formula & space group & case & functional & remark & substitution energy E$_{sub}$ [eV] \\
\hline
Sr3CaHf4O12 & Pm & Sc substituting for Hf (site 2 of 2), 1 in 8 & r2SCAN+rVV10 & doubtful: it includes the strain energy of another functional's geometry & 3.18 \\